When Ti2Co in I4/mcm is calculated with DFT-HSE06, the density of states within about 0.2 eV of the Fermi level is 0.764 states/eV per atom.

We ran DFT-PBEsol on a tetragonal AuZn2Ga(110) slab in P4/mmm (12.3-Å-thick slab) and found that its density of states within about 0.2 eV of the Fermi level is 0.249 states/eV per atom.

We ran DFT-r2SCAN on rhombohedral SrPtAl2 in R-3m and found that its density of states within about 0.2 eV of the Fermi level is 0.688 states/eV per atom and its mean Fermi velocity is 4.103 10⁵ m/s.

We ran SOGGA on a (010) film of Ba2YS3 (about 13 Å thick (on the ordered crystal's own axes), with Te for the outermost S) and found that its density of states within about 0.2 eV of the Fermi level is 0.379 states/eV per atom.

We ran DFT-HSE06 on a monoclinic In3SnBi(001) slab in C2/m (10.6-Å-thick slab) and found that its density of states within about 0.2 eV of the Fermi level is 0.370 states/eV per atom.

When the (101) surface of ThAsS in P4/nmm (14.3 Å film) is calculated with DFT-HSE06, the density of states within about 0.2 eV of the Fermi level is 0.265 states/eV per atom.

When a monoclinic VMo2(001) slab in C2/m (8.7-Å-thick slab) is calculated with DFT-PBEsol, the density of states within about 0.2 eV of the Fermi level is 0.780 states/eV per atom.

We ran rev-vdW-DF2 on a monoclinic FeAs4(001) slab in C2/m (18.6-Å-thick slab) and found that its density of states within about 0.2 eV of the Fermi level is 0.340 states/eV per atom.

When the (010) surface of ScZr2Au6 in C2/m (15.3 Å film) is calculated with HISS, the density of states within about 0.2 eV of the Fermi level is 0.316 states/eV per atom.

We ran DFT-PBEsol on orthorhombic TiCu3 in Pmmn and found that its density of states within about 0.2 eV of the Fermi level is 0.651 states/eV per atom.

When a (10-10) film of Zr6Ga2Al (about 13 Å thick (on the ordered crystal's own axes), with Zn for the outermost Ga) is calculated with DFT (LDA), the density of states within about 0.2 eV of the Fermi level is 1.468 states/eV per atom.

When an atomically thin sheet of monoclinic SbSe in C2/m (3L) is calculated with DFT (LDA), the density of states within about 0.2 eV of the Fermi level is 0.110 states/eV per atom.